DFT results

formula, space group, system, theory, remark, result
WO(C6H6)* dissociation into WO* and C6H6* on W(110), -, -, harmonic transition-state theory on RPBE//rev-vdW-DF2, -, "300 °C reverse rate constant per site at unit coverages, log10(k/s⁻¹) 9.6"
AlClI2* → AlI2* + Cl* on Al/Cu-terminated θ-CuAl2(101), -, -, rev-vdW-DF2, this method puts whole depositions too far uphill, energy of reaction with all species adsorbed separately 0.11 eV
arsenic selenide, C2/m, "substitutional Ag on the As site (Ag_As), 4i site, CN = 6 (Se), d_avg = 2.68 Å, each μ equal to that of the pure element", HSE06, not checked against measurements, defect formation energy at mid-gap 0.32 eV; preferred defect charge q with the electron chemical potential at mid-gap -2 e; energy of formation for net charge 0 with the electron chemical potential at the VBM 1.06 eV; energy of formation for net charge -1 with the electron chemical potential at the VBM 1.14 eV; energy of formation for net charge -2 with the electron chemical potential at the VBM 1.34 eV; energy of formation for net charge -4 with the electron chemical potential at the VBM 3.33 eV
initially pristine α-MoO3(010) after substitution of 2 Cl for each of 1.5 O atoms per nm², -, "reaction O(surface) + 2 HCl(g) → 2 Cl(surface) + H2O(g), surface area of 1.29 nm² per cell", rev-vdW-DF2//r²SCAN+rVV10, "not checked against measurements; a rebuilt layer, which a real surface needn't reach; the slab may be too thin", "cumulative average reaction energy up to this coverage, starting from zero 0.32 eV; average reaction energy from 0.8 per nm² to this coverage 0.05 eV"
c-boron nitride, -, "S–C complex (S_N–C_B), lowest formation energy configuration for each q", HSE06, the pair may not be bound; not checked against measurements, "Fermi level above EV at which the stable charge state changes between +2 and +1, for a hydrostatic volume change of -1.5% 4.088 eV; Fermi level above EV at which the stable charge state changes between +2 and +1, for a hydrostatic volume change of +1.5% 4.017 eV; charge transition level ε(+2/+1) relative to the VBM at -2% biaxial strain in the (001) plane, most favorable defect orientation 4.002 eV; charge transition level ε(+2/+1) relative to the VBM at +2% biaxial strain in the (001) plane, most favorable defect orientation 3.779 eV; Fermi level above EV at which the stable charge state changes between +2 and +1, for the lowest-energy defect orientation at -1% strain under uniaxial stress along [110] 3.977 eV; Fermi level above EV at which the stable charge state changes between +2 and +1, for the lowest-energy defect orientation at +1% strain under uniaxial stress along [110] 3.940 eV"
layered hexagonal (held flat) GaN with Mg on 8.33% of the cation sites and Si on 8.33% of the cation sites, -, "clamped to the wurtzite phase's (0001) plane at +2% biaxial strain, one quasi-random Ga40Mg4Si4N48 cell", r²SCAN+rVV10, -, effective coordination of N atoms 3.3; average bond length lav of N 1.885 Å
"(0001) face of wurtzite-structure ZnO after hydroxylation, carrying 5.6 OH bridges per nm²", -, "C atom (in C7H19N2Sn; bonded to 3 H and C; one of 2 alike) of the adsorbed product of the step O-H* + Sn(iPr)(NMe2)3 → O-Sn(iPr)(NMe2)2* + HNMe2, adsorbate coverage of 0.92 per nm²", r²SCAN ΔSCF on r²SCAN+rVV10 geometries, "its lab check passed, but had no case like this; the slab has an unscreened polarization field; the slab's own field lowers the top's lines by roughly 0.2 eV against the substrate's; the product may have lower forms", "C 1s binding energy (referenced to the vacuum level of the adsorbate-free surface, calibrated to one measured line) 288.90 eV"
amorphous indium zinc oxide with an atomic In:Zn ratio of 1:2, -, "O atom (bonded to 1 In and 3 Zn; 2.92 Å from the defect) at an O vacancy (charge +2; the missing O was bonded to 1 In and 3 Zn; nearest metals Zn at 2.0 Å, Zn at 2.1 Å, Zn at 2.5 Å, In at 2.8 Å and In at 2.9 Å)", LAK on r²SCAN geometries, such values missed their lab check; a learned potential made the glass; includes a lasting rearrangement of the glass, nuclear quadrupole coupling constant C_Q of ¹⁷O 2.27 MHz
HfO2, Pca21, "Ta on Hf's site next to interstitial H, in its lowest form at each charge", HSE06, the pair may not be bound; not checked against measurements, "Fermi level above EV at which the stable charge state changes between +2 and 0, for a hydrostatic volume change of -1.5% 3.765 eV; Fermi level above EV at which the stable charge state changes between +2 and 0, for a hydrostatic volume change of +1.5% 3.769 eV; (+2/0) charge transition level above the VBM at -2% biaxial strain in the (001) plane 3.740 eV; (+2/0) charge transition level above the VBM at +2% biaxial strain in the (001) plane 3.789 eV; defect level E(+2/0) − Ev, uniaxially stressed along [100] to -1% strain 3.726 eV; defect level E(+2/0) − Ev, uniaxially stressed along [100] to +1% strain 3.799 eV"
S/Cu(110) at a coverage of 8.4 atoms/nm², -, "recoil ejection of S from the surface, T = 0 K, cell area A = 0.72 nm², E_recoil = 6.292 eV, outward and ⊥ surface, outermost S bound to 4 substrate Cu atoms, single trajectory", r²SCAN molecular dynamics, -, outward normal displacement of S at t = 8.74 fs 0.53 Å; outward normal displacement of S at t = 18.4 fs 1.06 Å; outward normal displacement of S at t = 27.53 fs 1.50 Å; outward normal displacement of S at t = 40.1 fs 2.02 Å; outward normal displacement of S at t = 54.72 fs 2.53 Å; outward normal displacement of S at t = 75.26 fs 3.07 Å
germanium, -, "O–S complex (O_i–S_Ge), q = +1, S = 1/2, approximately C1 symmetry, experimental lattice", HSE06, -, N↑ − N↓ summed over all Ge atoms 0.91 electrons; N↑ − N↓ summed over all O atoms 0.01 electrons; N↑ − N↓ summed over all S atoms 0.08 electrons
luzonite-type Ga3AlAs4, -, "interstitial C (C_i), alloy with ordered site occupancies", r²SCAN with HSE06 band edges, a lower state may be missing, ZPL energy for hole capture by the -1 charge state 1.02 eV; reorganisation energy λ for hole capture by a centre of charge -1 0.33 eV; mean phonon energy Eph for capture of a hole by the -1 charge state 34 meV; lower bound on the HR factor for hole capture at charge -1 9.7; classical hole capture barrier (q = -1) 0.37 eV; FWHM at 300 K of the luminescence from hole capture by a centre of charge -1 0.33 eV
excess Ti atom in non-crystalline LaAlO3, -, "net charge +1, mean of the cells", HSE06 on r²SCAN geometries, not checked against measurements; a learned potential made the glass; charge or spin leaves the guest in some cells; an electronic state is unsure, overall barrier to travel 10 Å from the most stable position 2.93 eV
N dopant on the O site at the 180° (010) domain wall in orthorhombic Pca2_1 ZrO2, -, "unflipped tetragonal distortion, zero polar-layer shift across the wall, q = -1, defect at x = 0.25, y = 0.75, z = 0.25 of the nonpolar parent cell, 3-fold O site, areal density 1/(54 Å²) on the wall, wall migration with oxygen remaining in the same tetrahedral hole", HSE06 on r²SCAN+rVV10 geometries, "not checked against measurements; the wall slides freely from some places; uncorrected for its images' field, which can attract the wall", "overall barrier to wall passage through the defect, lower-barrier direction 0.434 eV; Ea for domain-wall motion past the defect (overall, hard direction) 0.444 eV"
B diffusion along the Σ3(112)[1-10] symmetric tilt GB in fcc Ir, -, -, PBEsol, the same calculation in r2SCAN missed its lab check, energy difference between substitutional B and the most stable state of B there 1.14 eV; energy of B in the interstitial position above its ground-state configuration there 0.00 eV
excess Ti atom in non-crystalline HfAl2O5, -, "net charge +4, mean of the cells", RPA on r²SCAN's orbitals, not checked against measurements; a learned potential made the glass; a lower path may be missing; from 1 of 2 cells, ΔEm relative to r2SCAN for migration 10 Å from the lowest site 0.14 eV
aluminum nitride, -, "substitutional vanadium on the Al site, charge +1, spin 1/2, about Cs symmetry, nucleus: Al with 4 N at 1.88 to 1.92 Å, 3.12 Å from the atom with the most spin", HSE06, "sensitive to the k-mesh; rough, as it's sensitive to the k-mesh; the isotropic part lacks core polarization", principal ²⁷Al hyperfine coupling of smallest magnitude 0.27 MHz; ²⁷Al principal hyperfine constant Aii (middle in magnitude) -0.46 MHz; aluminum-27 A-tensor principal value with the largest magnitude 1.37 MHz
"non-polar orthorhombic (Pbcn) HfO2 with La on 12.5% of the cation sites and compensating vacancies on 3.12% of the O sites, with the dopants filling adjacent cation planes in turn, normal to the polar phase's c axis", -, "stress-free, Hf28La4O62 cell", r²SCAN+rVV10, -, effective coordination of La atoms 6.4; average bond length lav of La 2.422 Å; effective coordination of Hf atoms 5.8; average bond length lav of Hf 2.086 Å; effective coordination of O atoms 2.8; average bond length lav of O 2.102 Å
germanium telluride, R3m, "polar rhombohedral structure, in uniaxial strain normal to (11-20), lateral lattice held", r2SCAN, past the first instability in r2SCAN, true axial stress σt under 6% tensile strain 4.47 GPa; true axial stress σt under 9% tensile strain 6.03 GPa; true axial stress σt under 12% tensile strain 7.22 GPa; true axial stress σt under 15% tensile strain 8.06 GPa; true axial stress σt under 18% tensile strain 8.61 GPa; true axial stress σt under 21% tensile strain 8.98 GPa
"GaN(11-20), otherwise clean", -, "reaction N2H4(g) + H* → N2H3* + H2(g) (exchange with a surface group; the molecule's H atom bonds to the surface group's H atom, and the rest of the molecule stays on the surface) at a surface Ga atom, in-plane supercell area of 1.14 nm²", transition-state theory on RPBE//r²SCAN+rVV10, not checked against measurements, log10 of the reaction rate per free site (s⁻¹) from the gas phase at 1 Torr and 700 °C -0.8; log10 of the reaction rate per free site (s⁻¹) from the gas phase at 1 Torr and 900 °C -0.4; log10 of the reaction rate per free site (s⁻¹) from the gas phase at 1 Torr and 1100 °C -0.1; log10 of the rate constant (s⁻¹) for reaction from the adsorbed state at 700 °C 5.3; log10 of the rate constant (s⁻¹) for reaction from the adsorbed state at 900 °C 6.6; log10 of the rate constant (s⁻¹) for reaction from the adsorbed state at 1100 °C 7.5
"antipolar o-ZrO2 (201) film (Pbca, freestanding, 12 cation layers thick)", -, "Miller indices referred to a 10.1 × 5.3 × 5.1 Å cell, clean surface", r²SCAN+rVV10, this method missed its lab check, "interlayer relaxation between cation layers 1 and 2 relative to the bulk (numbered from the surface, averaged over both faces) -5.0 %; interlayer relaxation between cation layers 2 and 3 relative to the bulk (numbered from the surface, averaged over both faces) -0.5 %; interlayer relaxation between cation layers 3 and 4 relative to the bulk (numbered from the surface, averaged over both faces) 0.8 %; interlayer relaxation between cation layers 4 and 5 relative to the bulk (numbered from the surface, averaged over both faces) -0.6 %; interlayer relaxation between cation layers 5 and 6 relative to the bulk (numbered from the surface, averaged over both faces) -0.2 %; interlayer relaxation between cation layers 6 and 7 relative to the bulk (numbered from the surface, averaged over both faces) 0.1 %"
platinum grain-boundary diffusion along the CSL Σ5 (310)[001] symmetric tilt boundary in face-centred cubic rhodium, -, -, RPBE, the same calculation in r2SCAN missed its lab check, segregation energy from the energetically most favorable site in bulk rhodium (negative if exothermic) -0.16 eV
tetragonal P42/nmc Hf0.5Zr0.5O2 with Tm substituting 12.5% of the cation sites and charge-compensating vacancies on 3.12% of the O sites, -, "zero pressure, one Hf14Zr14Tm4O62 SQS", LDA, the same calculation in r2SCAN+rVV10 missed its lab check, "mean static dielectric constant at fixed strain 30.7; lowest eigenvalue of the clamped static dielectric tensor 23.8; ε2^S (static, ε1^S ≤ ε2^S ≤ ε3^S, principal values) 33.3; highest principal static k value at fixed strain 34.9"
amorphous In-Ga oxide (In:Ga = 2:1), -, "O atom (bonded to 2 In and 1 Ga at 1.82 to 2.17 Å), defect-free, quenched sample 3", HSE06 on r²SCAN geometries, such values missed their lab check; a learned potential made the glass, nuclear quadrupole coupling constant C_Q of ¹⁷O 4.80 MHz